PBEsol run on Zn4Se3Te (Cm) finished: harmonic mean of the directional hole effective masses = 0.230 m_e
PBE run on CaC2-type barium dioxide, +3% [110] uniaxial strain, lateral dimensions fixed finished: harmonic mean of the directional hole effective masses = 2.792 m_e, E_strained − E_unstrained = 5.541 meV per atom, applied uniaxial stress (σ > 0 for tension) = 3.255 GPa
PBE run on La4N2Se3 (Pnnm) finished: harmonic mean of the directional hole effective masses = 1.165 m_e, Voigt–Reuss–Hill shear modulus = 29.63 GPa, VRH-averaged elastic modulus E = 75.55 GPa
PBE run on CsCl-type CsH (Pm-3m), +0.75% shear strain between [110] and [001] finished: harmonic mean of the directional hole effective masses = 0.483 m_e, E_strained − E_unstrained = 0.012 meV per atom, stress in shear = 0.028 GPa
PBE run on BiGaO4 (P3_121, trigonal) (remark: doubtful) finished: harmonic mean of the directional hole effective masses = 5.080 m_e
r2SCAN run on Ba3O9SnTi2 (Cmmm, orthorhombic) (remark: doubtful) finished: harmonic mean of the directional hole effective masses = 1.242 m_e
AM05 run on BaO6PbTi2 (Pmm2, orthorhombic), ε_biax = -1.5% in the (100) plane (remark: doubtful: it relaxed to a cell whose proportions differ from the given one's by over 8%) finished: harmonic mean of the directional hole effective masses = 1.214 m_e, E_strained − E_unstrained = 3.629 meV per atom, average of the two in-plane principal stresses (tension taken as positive) = -2.895 GPa
r²SCAN+rVV10 run on WMo3S4Se4 (P3m1), +2% biaxial strain in the (0001) plane (remark: doubtful: the gap is so narrow that the bands may be inverted) finished: harmonic mean of the directional hole effective masses = 0.798 m_e